- thermal ALD, film: WSi₂, starting surface: tetragonal WSi₂(112), Si-terminated, pulse sequence: WOCl₄, SiH₄, H₂, doses: 10 Pa for 2 s then 100 Pa for 10 s then 100 Pa for 10 s, with 5 s purges: a mean-field microkinetic model on r²SCAN+rVV10//rev-vdW-DF2 (worse than guessing on published processes) (remark: this model missed its lab check; some by-products' volatility is assumed; saturation is unsure, as dense layers rebuild the surface; no growth of WSi2, with solid SiO2 favoured; that may be false, as this functional puts deposition too far uphill) net growth per cycle of silicon at a deposition temperature of 100 °C 0.00 atoms/nm², net growth per cycle of tungsten at a deposition temperature of 100 °C 0.00 atoms/nm², net growth per cycle of silicon at a deposition temperature of 400 °C 0.00 atoms/nm², net growth per cycle of tungsten at a deposition temperature of 400 °C 0.00 atoms/nm²